{"compound": "silver arsenide (Ag3As)", "space_group": "P63cm", "system": "+1.5% (0001) biaxial strain", "method": "PBEsol", "mean atomic volume [A^3/atom]": 18}
{"compound": "NaSbSeTe", "space_group": "R3m", "method": "PBEsol", "lattice parameter along the a axis [angstrom]": 4.220, "lattice constant c [angstrom]": 21.80, "crystallographic density D_x [g/cm3]": 5.205, "average nearest-neighbour interatomic distance [angstrom]": 2.954}